Calculated properties

Task: estimate the mBEEF result for Br incorporated on the O sublattice (BrO) in corundum-type gallium oxide (1-in-24 replacement) (remark: doubtful: it includes the strain energy of another functional's geometry).
Answer: ΔE_sub 7.61 eV

Task: estimate the DFT (PBEsol) result for Br substituting for O (site 3 of 4) in LaTaO4 [Cmc21] (1 in 16).
Answer: ΔE_sub 5.20 eV